First-principles data

SrMnAl4 [Pmma] | DFT (r2SCAN) | net moment 0.42 μB per atom
Ga4Se3 [Pnnm] | r2SCAN shifted to the HSE06 gap | theoretical onset above band gap 0.08 eV | onset of direct absorption at 10 per μm 2.26 eV | direct absorption at 589 nm 7.9 per μm | efficiency of an ideal solar cell 0.5 μm thick by direct absorption 28.8 %
CsCe2(PO4)3 [R-3c] | DFT (r2SCAN) | field gradient Vzz (P) -0.27 ×10²¹ V/m² | field gradient's asymmetry (P) 0.10
SmPdSb [P63/mmc] | DFT (r2SCAN) | states at the Fermi level per eV per atom of its element (Sm 5d) 0.66 | states at the Fermi level per eV per atom of its element (Pd 4d) 0.10 | states at the Fermi level per eV per atom of its element (Sb 5s) 0.007 | states at the Fermi level per eV per atom of its element (Sb 5p) 0.063
KLuPo2 [R-3m] | r2SCAN with spin–orbit coupling | r2SCAN gap with the coupling 0.62 eV
Hf5FeSb2 [I4/mcm], Sb-121 Mossbauer data | DFT (r2SCAN) | isomer shift against InSb (Sb) 2.29 mm/s | quadrupole coupling (Sb) -6.20 mm/s | field gradient Vzz (Sb) 14.2 ×10²¹ V/m² | field gradient's asymmetry (Sb) 0.81
LaNi3AuGa [P2/m] | DFT (r2SCAN) | elastic constant (C46) -14.4 GPa
CsLaMnTe3 [Cmcm] | hybrid DFT (HSE06) | theoretical least direct gap 2.46 eV | theoretical band gap with spin-orbit coupling 2.19 eV